Simulation summary

r2SCAN on r2SCAN+rVV10 geometries gives an isolated slab with 6 metal-atom layers built from bulk ferroelectric Pca21 ZrO2 in the (001) orientation (polar c axis, 1×2 cell, 2 OH⁻ on the P+ face, 2 H⁺ on the P− face and 1 Sn_Zr per 53 Å², Sn in the P− surface cation layer) (remark: the same calculation in r2SCAN+rVV10 missed its lab check) a segregation energy from the film's middle (negative if favorable) of -0.225 eV per Sn.